Simulation summary

TiMoNi4 in F-43m, neutral Mo-on-Ti antisite, 24-atom cell, from the pure elements
functional: PBEsol
defect formation energy: 0.60 eV

monoclinic Ga4PAs2Sb in Pm, neutral Ga vacancy (next to 3 As and 1 Sb), under -2.4% of biaxial strain in the (001) plane (on the ordered crystal's own axes), 32-atom cell, from the pure elements
functional: PBE
defect formation energy: 2.34 eV

rhombohedral TaCo2 in R-3m, neutral Ta vacancy, under +1% of biaxial strain in the (111) plane, 24-atom cell, Co-rich
functional: PBE
remark: doubtful: it includes the strain energy of another functional's geometry
defect formation energy: 2.12 eV

trigonal Ga2Al4PAs5 in P3m1, neutral Al vacancy (site 4 of 4), 36-atom cell, from the pure elements
functional: PBEsol
remark: doubtful
defect formation energy: 3.76 eV

Pt3TeS3Se2 in Cm, neutral Se-on-S antisite (site 1 of 3), 27-atom cell, from the pure elements
functional: r2SCAN+rVV10
remark: doubtful: it includes the strain energy of another functional's geometry
defect formation energy: 0.09 eV

HfZrO4 in P21/m, neutral Hf vacancy, 24-atom cell, from the pure elements
functional: PET-OMat-S+D3(BJ) (machine-learned potential)
defect formation energy: 14.23 eV

W3Ge2Si4 in I4/mmm, neutral Si vacancy (next to 4 Ge, 1 Si and 5 W), 36-atom cell, from the pure elements
functional: PBE
defect formation energy: 1.54 eV

hexagonal Ru2B3 in P63/mmc, neutral antisite Ru on the B sublattice (6-fold site), 40-atom cell, B-rich
functional: r2SCAN
defect formation energy: 8.06 eV

rhombohedral graphite (C) in R-3m, neutral C vacancy, 32-atom cell, from the pure elements
functional: AIREBO (force field)
remark: doubtful: it includes the strain energy of another functional's geometry
defect formation energy: 7.86 eV
experimental value: C (graphite, P63/mmc): vacancy formation energy 7 eV

TaNbO5 in Cm, neutral O vacancy (site 2 of 4), 28-atom cell, from the pure elements
functional: MACE-MPA-0+D3(BJ) (machine-learned potential)
remark: doubtful: it relaxed to a cell whose proportions differ from the given one's by over 8%
defect formation energy: 5.47 eV

trigonal InGa3As2Sb2 in P3m1, neutral antisite Sb on the As sublattice (next to 3 Ga and 1 In), under +1.6% of biaxial strain in the (0001) plane, 32-atom cell, from the pure elements
functional: PW91
remark: doubtful: it includes the strain energy of another functional's geometry
defect formation energy: 0.12 eV

orthorhombic NaOH in Pbcm, neutral interstitial Li, 24-atom cell, from the pure elements
functional: optB88-vdW
remark: doubtful: it includes the strain energy of another functional's geometry
defect formation energy: 1.29 eV